monoclinic Cd3Ga2SnO8 in Cm, #8; DFT (PBE); volume 13.4 Å³ per atom
tetragonal Fe4Co3Pt in P4/mmm, #123; DFT (PBE); volume 12.2 Å³ per atom